[DFT-r2SCAN] Cu₁₂Sb₃AsS₁₆ (Amm2), (201) facet: surface energy γ = 0.33 J m⁻²
[DFT-r2SCAN] SrPd₅ (P6/mmm), (112̄0) facet: surface energy γ = 1.38 J m⁻²
[DFT-r2SCAN] CaPtZn (Pnma), (210) facet: surface energy γ = 0.94 J m⁻²
[DFT-r2SCAN] Sm₃InS₆ (Pnnm), (110) facet: surface energy γ = 0.77 J m⁻²
[DFT-r2SCAN] YTi4N5 (R-3m), (10-17) surface: surface energy γ = 1.52 J m⁻²
[r2SCAN+rVV10] BaNd₂ZnO₅ (I4/mcm), (102) facet: surface energy γ = 1.34 J m⁻²
[DFT-r2SCAN] AlTi₂O₅ (Cmcm), (110) facet: surface energy γ = 0.92 J m⁻²
[DFT-r2SCAN] Fe₃Al₂Ge (P3̄m1), (101̄2) facet: surface energy γ = 1.52 J m⁻²
[DFT-r2SCAN] Sr₂PbN₂ (P4₂/mbc), (110) facet: surface energy γ = 0.55 J m⁻²
[r2SCAN+U] LaCrTeO6 (P-31c), (10-12) surface: surface energy γ = 1.16 J m⁻²
[DFT-r2SCAN] CaLa₃AlS₇ (P6₃), (213̄1) facet: surface energy γ = 0.69 J m⁻²
[DFT-r2SCAN] WCr₂ (I4/mmm), (110) facet, ISPIN = 1: surface energy γ = 3.44 J m⁻²